Simulation summary

We ran r2SCAN meta-GGA on a chemically disordered alloy of Ba2Ta11Nb4O32 (R-3) and found that its mean nearest-neighbor Ta–O bond distance is 2.04 angstrom and its mean nearest-neighbor Nb–O bond distance is 2.05 angstrom. When a random alloy of V2.25Cr0.75S4 (C2/m) is calculated with r2SCAN meta-GGA, the mean nearest-neighbor V–S bond distance is 2.45 angstrom and the mean nearest-neighbor Cr–S bond distance is 2.42 angstrom. We ran r2SCAN+U on a random alloy of Ni0.75Mn0.25WO4 (P2/c) and found that its mean nearest-neighbor Ni–O bond distance is 2.07 angstrom and its mean nearest-neighbor Mn–O bond distance is 2.14 angstrom. We ran r2SCAN meta-GGA on a chemically disordered alloy of Zr0.75Al0.25B2 (P6/mmm) and found that its mean nearest-neighbor Al–B bond distance is 2.50 angstrom and its mean nearest-neighbor Zr–B bond distance is 2.53 angstrom. We ran r2SCAN+rVV10 on a chemically disordered alloy of Pt0.267Ge0.733Te (R3m) and found that its mean nearest-neighbor Ge–Te bond distance is 2.93 angstrom and its mean nearest-neighbor Pt–Te bond distance is 2.80 angstrom. When a chemically disordered alloy of LaBi0.767Te0.233 (Fm-3m) is calculated with r2SCAN+rVV10, the mean nearest-neighbor La–Te bond distance is 3.31 angstrom and the mean nearest-neighbor La–Bi bond distance is 3.29 angstrom. When a chemically disordered alloy of MgMo0.75W0.25O4 (P2/c) is calculated with r2SCAN meta-GGA, the mean nearest-neighbor W–O bond distance is 1.85 angstrom and the mean nearest-neighbor Mo–O bond distance is 1.83 angstrom. When a chemically disordered alloy of Zn0.25Ni0.75CO3 (R-3c) is calculated with r2SCAN+U, the mean nearest-neighbor Ni–O bond distance is 2.08 angstrom and the mean nearest-neighbor Zn–O bond distance is 2.10 angstrom.